{"formula": "Zr segregated at the Σ3 (112)[1-10] symmetric tilt grain boundary in fcc Rh", "case": "one segregated atom for every 0.71 nm² of boundary", "xc": "RPBE", "remark": "only its sign in r2SCAN was checked against measurements", "Rice-Wang change in work of separation per solute atom, solute at its most stable site on either fracture surface (negative if embrittling) [eV]": -0.03}
{"formula": "interstitial B at the coincidence interface of Si-terminated CoSi2(111) with β-Si3N4(0001)", "case": "interfacial solute density of one atom per 0.49 nm², 4:1 surface cells in coincidence at 0°, Si3N4 side strained by -1.2% and -1.2%", "xc": "DFT (PBEsol)", "remark": "the same calculation in r2SCAN missed its lab check; an idealized interface, with no sites tried inside the Si3N4; it's nearly two separate defects in one place; depends on the coverage, as the cell is narrow; the fracture surfaces are metastable; holds only for this coverage, as the guest rebuilds the face; includes a transfer of charge that parted faces wouldn't have", "solute-induced change in the work of separation per solute atom in the Rice-Wang model, solute on the Si3N4 side after fracture (negative = embrittling) [eV]": -1.97}
{"formula": "P substituted at Sc sites of the Al3Sc(111)/wurtzite AlN(000-1) coincidence interface, N-terminated on the AlN side", "case": "interfacial solute density of one atom per 1.16 nm², 4:13 surface cells in coincidence at 13.9°, AlN side strained by 3.2% and 3.2%", "xc": "DFT (r2SCAN)", "remark": "this method missed its lab check; an idealized interface, with no sites tried inside the AlN; the conductor would break within itself first; the fracture surfaces are metastable", "solute-induced change in the work of separation per solute atom in the Rice-Wang model, solute on the Al3Sc side after fracture (negative = embrittling) [eV]": -0.86, "solute-induced change in the work of separation per unit area, with the solute left on the Al3Sc fracture surface [J/m^2]": -0.12}
{"formula": "Mn substituting for Al at the RuAl(110)/N-terminated TiN(111) coincidence interface", "case": "interfacial solute density of one atom per 1.64 nm², 13:21 surface cells in coincidence at 11.3°, TiN side strained by 1.7% and -1.2%", "xc": "DFT (PBEsol)", "remark": "the same calculation in r2SCAN missed its lab check; an idealized interface, with no sites tried inside the TiN", "solute-induced change in the work of separation per solute atom in the Rice-Wang model, solute on the RuAl side after fracture (negative = embrittling) [eV]": -0.11}
{"formula": "Mo at the coincidence boundary between Rh (111) and TiN (001)", "case": "interfacial solute density of one atom per 1.00 nm², 16:11 surface cells in coincidence at 4.3°, TiN side strained by 2.4% and -0.8%", "xc": "DFT (PBEsol)", "remark": "the same calculation in r2SCAN missed its lab check; an idealized interface, with no sites tried inside the TiN", "solute-induced change in the work of separation per solute atom in the Rice-Wang model, solute on the TiN side after fracture (negative = embrittling) [eV]": 5.69}
{"formula": "V at the bcc Mo Σ5 (210)[001] symmetric tilt GB", "case": "one segregated atom for every 0.89 nm² of boundary", "xc": "DFT (r2SCAN)", "remark": "only its sign was checked against measurements; the fracture surfaces are metastable", "ΔW_sep per solute atom (Rice-Wang), as-cleaved solute site, negative for embrittlement [eV]": 0.00, "change in work of separation per area, solute retained at the site exposed by cleavage [J/m^2]": 0.00}
{"formula": "interstitial F at the coincidence interface of tetragonal MoSi2(110) with N-terminated wurtzite AlN(000-1)", "case": "one solute atom per 0.71 nm², matched at 4:9 surface cells, rotated by 0.1°, AlN strained by -2.8% and -3.1%", "xc": "DFT (PBEsol)", "remark": "the same calculation in r2SCAN missed its lab check; an idealized interface, with no sites tried inside the AlN; a lower, rearranged form isn't counted; a lower, rearranged form on a fracture surface isn't counted; the conductor would break within itself first; the fracture surfaces are metastable", "solute-induced change in the work of separation per solute atom in the Rice-Wang model, solute on the MoSi2 side after fracture (negative = embrittling) [eV]": -1.08}
{"formula": "Sb-for-Si substitution at the CSL interface of tetragonal MoSi2(110) and WC-type TaN(0001) (Ta-terminated)", "case": "interfacial solute density of one atom per 0.71 nm², 4:9 surface cells in coincidence at 0.1°, TaN side strained by 2.8% and 2.5%", "xc": "DFT (r2SCAN)", "remark": "this method missed its lab check; an idealized interface, with no sites tried inside the TaN; the host has moments that may be an artifact; the conductor would break within itself first", "solute-induced change in the work of separation per solute atom in the Rice-Wang model, solute on the TaN side after fracture (negative = embrittling) [eV]": -3.37, "solute-induced change in the work of separation per unit area, with the solute left on the TaN fracture surface [J/m^2]": -0.76}